B11 TiAg (P4/nmm) / r2SCAN / states at the Fermi level: 0.56 per eV per atom
hexagonal titanium iron phosphide (TiFeP) (P-62m) / r2SCAN / states at the Fermi level: 0.42 per eV per atom
Y6PtSe3S2 (C2/m) / r2SCAN / states at the Fermi level: 0.45 per eV per atom
tetragonal Ba-Ag-Zn compound BaAg8Zn4 (I4/mmm) / r2SCAN / states at the Fermi level: 0.38 per eV per atom